First-principles data

* clean rutile GeO2 (110) surface, ordered monolayer of the carboxylic acid C19H38O2 (R-COOH → RCOO* + H*, R = octadecyl, H* on a surface anion), packing density 2.8 molecules/nm², 1 per supercell: rev-vdW-DF2 (remark: sensitive to the slab's thickness) number of gauche bonds in the tails 0 per cell, mean number of bonds to the surface 2 per molecule, mean bond length from the molecule's O to the surface's Ge 2.01 Å